{"formula": "ThSi2-type YSi2", "sg": "I41/amd", "xc": "r2SCAN", "density of electronic states g(E) within roughly 0.2 eV on either side of the Fermi level [states/eV per atom]": 0.381}
{"formula": "CaMnCr4Se8", "sg": "F-43m, #216", "case": "-1% uniaxial strain along [111]", "xc": "r2SCAN", "average volume per atom [Å³ per atom]": 23}
{"formula": "RhAuSn2", "sg": "P-3m1, #164", "xc": "HSE12", "density of electronic states g(E) within roughly 0.2 eV on either side of the Fermi level [states/eV per atom]": 0.324}
{"formula": "CaOsRuO6", "sg": "P312, #149", "xc": "TASK", "remark": "doubtful", "conduction-band effective mass [m_e]": 3.93}